tellurium dioxide (TeO2) in P-1, No. 2 by r²SCAN+rVV10 => elastic modulus c44 30.7 GPa, elastic modulus c55 31.0 GPa, elastic modulus c66 27.0 GPa, elastic modulus c14 -5.0 GPa, elastic modulus c15 6.9 GPa, elastic modulus c16 7.7 GPa
BaNiSi2 in Pmmn, No. 59 by DFT (r2SCAN) => formation energy per atom -0.57 eV atom⁻¹
Cs2GdYO4 in P-3m1 by DFT (r2SCAN) => electron effective mass in the ab plane 0.42 mₑ, electron effective mass along [001] 0.92 mₑ
Ca2Pt6ZnB in R-3m, No. 166 by DFT (r2SCAN) => average atomic basin volume of calcium from Bader analysis 13.1 Å3, average atomic basin volume of platinum from Bader analysis 22.2 Å3, average atomic basin volume of zinc from Bader analysis 12.6 Å3, average atomic basin volume of boron from Bader analysis 5.2 Å3
MgPt5Ag2 in I4/mmm, No. 139 by DFT (r2SCAN) => Im ε_inter at ħω = 3 eV 12, Im ε_inter at ħω = 5 eV 4.7
RaAgAmTe3 in Cmcm, No. 63 by r²SCAN+rVV10 => nearest-neighbour bond length d(Ag–Te) 2.80 Å, nearest-neighbour bond length d(Am–Te) 3.12 Å, nearest-neighbour bond length d(Ra–Te) 3.55 Å
Eu3Os2O10 in C2/m, No. 12 by DFT (r2SCAN) => partial DOS of Eu 5d states at E_F per eV and Eu atom 0.065, partial DOS of Eu 4f states at E_F per eV and Eu atom 2.98, partial DOS of Os 5d states at E_F per eV and Os atom 0.46, partial DOS of O 2p states at E_F per eV and O atom 0.12
YMgPd2In4 in Amm2 by DFT (r2SCAN) => color coordinate L* 80, a* 0.00, CIELAB yellow-blue coordinate b* 0.00, C* 0.00
Ca3BiP in P4/mbm, No. 127 by hybrid DFT (HSE06) => calculated bandgap 0.88 eV
K3NaZn2F8 in P-3m1 by DFT (r2SCAN) => m_e* (DOS) 0.63 mₑ, N_c at 300 K 1.3e+19 cm^-3, spacing of the two lowest CBs 2.37 eV, hole effective mass 13 mₑ, valence band DOS mass 23 mₑ, effective density of states at the valence band edge at 300 K 2.7e+21 cm^-3
EuCoO3 in Pnma by r²SCAN+U => m_h* (∥ a) 2.2 mₑ, hole eff. mass (b direction) 3.1 mₑ, hole effective mass along c 7.5 mₑ
SrPr2Al2O7 in I4/mmm by DFT (r2SCAN) => splitting of the top two valence bands 0.00 eV